Formula, Space group, Case, observed, Method, Remark, Result
LiCd2AlTe4, I-4, -, -, hybrid DFT (HSE06), -, "calculated smallest direct band-gap energy E_g,dir 2.31 eV; crystallographic density D_x 4.94 g/cc; energy above the lowest-energy combination of other phases 5 meV/atom"
Ca3Mn2Si4O14, C2/c, -, -, r²SCAN+U, not an altermagnet, transport spin polarization for the optimal current direction 0.00 %; maximal altermagnetic spin-splitting energy 0.00 eV; mean altermagnetic band splitting 0.000 eV
(001) Ba2Si(BF4)2F6 surface, C2/m, -, -, DFT (r2SCAN), -, surface energy per unit area 0.16 J/m2
TiIr2O6, Pbcn, -, -, DFT (r2SCAN), -, crystallographic density D_x 9.28 g/cc; energy above the lowest-energy combination of other phases 103 meV/atom; cohesion energy 5.64 eV atom⁻¹
MgZr8Pb3C6, P6_3/mcm, -, -, DFT (r2SCAN), -, total magnetic moment per atom 0.00 μB per atom
LaLuGa2O6, C2/c, -, -, DFT (r2SCAN), -, V/N 13.7 Å³/atom
NbMoMn3P5, Pmc2_1, -, -, r²SCAN+rVV10, the magnetic order is undecided, total magnetic moment per atom 0.00 μB per atom
Ni2ScRuO6, R3, -, -, r²SCAN+U, -, crystallographic density D_x 5.67 g/cc; energy above the lowest-energy combination of other phases 24 meV/atom
titanium monosilicide, I4_1/amd, -, "TiSi (Pnma): band gap = 0 eV (metallic, no gap)", DFT (r2SCAN), -, calculated band gap 0.00 eV
RbRaAs, P6_3/mmc, -, -, AFQMC on the volume (with the RPA's size correction), -, AFQMC bulk modulus 26 GPa; AFQMC equilibrium volume 36.46 Å³/atom; relative AFQMC correction to the equilibrium volume -2.1 %
Ti4C, P2_1/m, -, -, DFT (r2SCAN), -, total magnetic moment per atom 0.00 μB per atom
Ti2AuGa, Cmcm, -, -, DFT (r2SCAN), -, E_form -0.50 eV atom⁻¹
ReCo2Ir, Cmcm, -, -, DFT (r2SCAN), -, incompressibility 293 GPa
bismuth vanadate, C222_1, -, -, DFT (r2SCAN), -, E_form -2.04 eV atom⁻¹
vanadium dioxide, Pca2_1, -, "VO2 (monoclinic, P21/c): density = 4.65 g/cm³ (X-ray density)", hybrid DFT (HSE06), -, "calculated smallest direct band-gap energy E_g,dir 2.26 eV; crystallographic density D_x 4.74 g/cc; energy above the lowest-energy combination of other phases 26 meV/atom"
TaNb2O5, P1, -, -, DFT (r2SCAN), -, E_form -2.72 eV atom⁻¹
Nb5TcO15, Cc, -, -, DFT (r2SCAN), -, E_form -2.65 eV atom⁻¹
Mn2Ti3N5, I4/mmm, -, -, DFT (r2SCAN), -, crystallographic density D_x 5.64 g/cc; energy above the lowest-energy combination of other phases 20 meV/atom; cohesion energy 5.83 eV atom⁻¹; N(E_F) 0.26 per eV per atom
BaCrAs, P4/nmm, -, -, r²SCAN+rVV10, -, maximum on-site magnetic moment 3.71 μ_B; spontaneous magnetization 0.00 T; absolute spin polarisation at the Fermi level 0.00 %; ferromagnetic stabilization energy relative to the lowest competing magnetic order -363 meV per magnetic atom
Nb6Mn6BeSi3BP, P3, "double counting: fixed, bands: pbesol, kelvin: 600", -, "PBEsol+DMFT at 600 K with no U on the anions and a fixed double counting, paramagnetic", -, "PM-state E_gap (DMFT) 0.0 eV; m*/m_band (DMFT) 2.16; DMFT Sommerfeld coefficient per mole of formula units 64.9 mJ/(mol K²); largest long-time local moment (z component, paramagnetic DMFT) 1.10 μ_B; maximum instantaneous local moment along a single axis (DMFT) 2.32 μ_B"
FeSc3O6, Pcca, -, -, r²SCAN+U, -, E_form -3.36 eV atom⁻¹
CrAl2H6, Fm-3m, -, -, "a learned potential, on a structure that the potential relaxed and DFT didn't", -, "volume of the MLFF-optimized structure without DFT optimization 6.43 Å³/atom; MLIP formation energy (MLIP-relaxed structure, no DFT relaxation) 0.022 eV atom⁻¹; energy relative to competing phases from a machine-learning potential, on a geometry optimized with the potential but not with DFT 83 meV/atom"
BaSnRuO5, P-6m2, -, -, DFT (r2SCAN), -, E_form -1.93 eV atom⁻¹
Sb4As2Te3, P-3m1, "scheme: MBD-FI, parts: layers", -, HSE06+TS (on r²SCAN+D4's structures), -, exfoliation energy per unit area (HSE06+TS-vdW) 18.0 meV/Å²